DFT results

monoclinic Al2GaV3Zn6 in C2/m, -0.75% biaxial strain parallel to (001) by r2SCAN+SOC -> average volume per atom 13.6 Å³/atom
LaCuPt2Zn2 in Cccm by GGA-PBEsol -> average volume per atom 17.0 Å³/atom
monoclinic AcNa2S4Y in P2/m, at 1.5 GPa by r2SCAN+SOC -> average volume per atom 24.2 Å³/atom
SrCaN4 in C2, -1% uniaxial strain along [010] by WC -> average volume per atom 13.7 Å³/atom